First-principles data

Crystal & Space group & System & Theory & Remark & Result \\
\hline
amorphous In-Ga-Zn oxide (In:Ga:Zn = 1:4:1) & - & O atom (bonded to 2 Ga and 2 Zn; 3.45 Å from the defect) at interstitial H (charge +1; as a hydroxyl; nearest metals Ga at 2.4 Å, Zn at 2.5 Å, In at 2.6 Å, In at 2.8 Å and Zn at 3.4 Å) & HSE06 on r²SCAN geometries & such values missed their lab check; a learned potential made the glass; the sign means little, as η is near 1 & ¹⁷O C_Q 4.54 MHz \\
tetragonal (P42/nmc) Hf0.5Zr0.5O2 with Al on 6.25% of the cation sites and Ta on 6.25% of the cation sites & - & clamped to the polar phase's (001) plane at 0% biaxial strain, in its own lowest orientation, one quasi-random Hf14Zr14Al2Ta2O64 cell & DFT-r2SCAN & not checked against measurements; the tetragonal cell is distorted, and is tetragonal only on average & ⟨ε$_∞$⟩ 4.80 \\
ferroelectric LiNbO$_3$ & R3c, #161 & Au$_\text{Nb}$ & DFT-HSE06 & spin-orbit coupling matters here, and is left out; less sure for a partly filled d or f shell; the host's gap is unsure & charge-state transition level (0/2-) referenced to the VBM 2.51 eV; charge-state transition level (0/2-) under the CBM 2.62 eV \\
initially bare α-Al2O3(1-102), after replacing 0.8 O per nm² by 2 F each & - & 1.22 nm² cell & r²SCAN+rVV10 & from a provisional projection & average Al-O back-bond ICOHP before surface modification (bonds that stay intact, surface Al that receives 1 added F) -4.61 eV; final-state average ICOHP of the unbroken back bonds to O of surface Al atoms having 1 added F neighbors -5.13 eV \\
ordered Hf$_{0.5}$Zr$_{0.5}$O$_2$ & Pc, #7 & Y$_\text{Hf}$-W$_\text{Hf}$ associate, polar orthorhombic phase, Hf and Zr in alternate (001) planes, charge +1, atom: Y with 7 O at 2.15 to 2.40 Å, part of the defect & DFT-r2SCAN & - & Y Bader charge q (ground state) 2.25 e \\
rutile (TiO$_2$) & - & H$_\text{i}$-Mg$_\text{Ti}$ associate, charge 0, spin 1/2, about C1 symmetry, nucleus: O with 3 Ti at 1.93 to 1.99 Å, 2.72 Å from the atom with the most spin & DFT-HSE06 & this charge is never the stable one & integrated p spin density inside the atomic PAW sphere 0.028 electrons \\
wurtzite ZnO & P6$_3$mc, #186 & V$_\text{O}$-N$_\text{O}$ associate, charge +1, Cs symmetry, local vibrational mode: the highest of 3 found about its light atoms & DFT-r2SCAN & its lab check passed, but had no case like this & harmonic ¹⁴N → ¹⁵N isotope shift for the defect N atom -20.8 cm⁻¹ \\
H$_3$O⁺-assisted Ge–O bond scission of Ge(OH)$_3$-OH by aqueous HF & - & 3 further explicit waters, etchant at 1 mol/L, its parts already together, associative path & ωB97M-V/SMD//B3LYP-D4 & this method missed its lab check & Gibbs energy change ΔG for forming the prereaction complex from the separated reactants at 25 °C 22.7 kJ/mol; ΔG‡(TS1) relative to separated reactants (Ge–F formation + 2 H transfers, 25 °C) 33.6 kJ/mol; Gibbs free energy of the intermediate (adduct) relative to the separated reactants at 25 °C -2.8 kJ/mol; ΔG of TS2 vs. separated reactants (Ge–O cleavage, 25 °C) 15.6 kJ/mol; ΔG of the product complex vs. separated reactants (25 °C) 6.0 kJ/mol \\
surface reaction BH$_3$* → BH$_2$* + H* over Rh(111) in the presence of 1.9 adsorbed acac groups per nm² & - & 1.57 nm² cell, acac: acetylacetonate & rev-vdW-DF2 & this method missed its lab check on clean surfaces' barriers; any barrier to entering the layer is left out & transition-state level on the energy profile, with the gas-phase reactant as zero -2.46 eV \\
(La, Sc) co-doped Ruddlesden-Popper Sr$_4$Ti$_3$O$_{10}$ (2 La on Sr sites and 2 Sc on Ti sites per 2 formula units) & - & lowest arrangement found, stress-free, space group P1 & r²SCAN+rVV10 & not checked against measurements; the Ruddlesden-Popper cell can't hold tilts that may lower it & O contribution to the valence band maximum 0.96; proportion of the conduction band edge derived from titanium states 0.94 \\
otherwise clean (110)-oriented GaAs surface & - & reaction PH3(g) + Cl* → PH2* + HCl(g) (exchange with a surface group; the molecule's H atom bonds to the surface group's Cl atom, and the rest of the molecule stays on the surface) at a surface Ga atom, a neighbouring As bears H, 1.35 nm² cell & r²SCAN+rVV10 & - & d(H–Cl) at the TS (bond formed) 1.41 Å; d(P–H) at the TS (bond cleaved) 2.02 Å; d(Ga–Cl) at the TS (bond cleaved) 3.00 Å; lower limit of the transition-state imaginary frequency 53 cm⁻¹ \\
(101)-oriented alpha-cristobalite SiO$_2$ with 4.9 Q3 Si-OH surface sites per nm² & - & band of the O-H stretch of weakly hydrogen-bonded OH bonded to Si (the lower in wavenumber of 2 such; one mode per cell) at the reacting site before the step O-H* + SiH2I2 → O-SiH2I* + HI, 1.6 nm² cell & r²SCAN+rVV10 & such values missed their lab check in r2SCAN+rVV10 & harmonic wavenumber 3697 cm⁻¹; harmonic vibrational frequency upon H-to-D isotopic substitution 2693 cm⁻¹ \\
non-crystalline In–Ga–Zn oxide with [In]:[Ga]:[Zn] = 2:1:1 & - & In atom (bonded to 5 O; 3.51 Å from the defect) at an O vacancy holding one H (charge -1; as H on metal; the missing O was bonded to 1 In, 1 Ga and 1 Zn; nearest metals Ga at 1.5 Å, In at 1.8 Å, Zn at 2.1 Å, In at 3.6 Å and In at 3.6 Å) & DFT-r2SCAN & such values missed their lab check, which had only other elements; a learned potential made the glass; it may ionize in a larger cell; metals trap two of the electrons, and in HSE06 such forms are almost never as stable as charge +1 & ¹¹⁵In C_Q 176 MHz; EFG tensor asymmetry 0.81 \\
pristine AlN(10-10) & - & ordered monolayer of the carboxylic acid C5H10O2 (R-COOH → RCOO* + H*, R = butyl, H* on a surface anion), 3.24 molecules per nm², 1 per cell & rev-vdW-DF2 & not checked against measurements & ΔE$_{rxn}$ per molecule (vs uncoated surface + gas, negative if favourable) -4.81 eV; energy change per unit area on reaction of the gas with the uncoated surface (negative if energy is released) -15.6 eV/nm² \\
bare (0001)-oriented Ru & - & band of the in-plane vibration of H bonded to three Ru (2 modes per cell) at the reacting site after the step Et* → CH2=CH2* + H* (earlier: Et is adsorbed alone), 1.0 nm² cell & r²SCAN+rVV10 & such values missed their lab check in r2SCAN+rVV10; the product may have lower forms & intensity-weighted mean harmonic frequency 865 cm⁻¹; harmonic vibrational frequency upon H-to-D isotopic substitution 613 cm⁻¹ \\
monoclinic ZrO$_2$ & P2$_1$/c, #14 & Ti$_\text{Zr}$-Sc$_\text{Zr}$ associate, charge -1, atom: O with 1 Ti at 1.83 Å, 1 Sc at 2.16 Å and 1 Zr at 2.19 Å, 1.8 Å from the defect & r²SCAN ΔSCF & such values missed their lab check & oxygen 1s core-electron binding energy minus its value at the same site in the defect-free lattice -0.15 eV; O 1s core-level shift with respect to the site-averaged pristine bulk value -0.38 eV; initial-state contribution to the O 1s core-level shift relative to the same site in the perfect crystal 0.10 eV; final-state contribution to the O 1s core-level shift relative to the same site in the perfect crystal -0.25 eV \\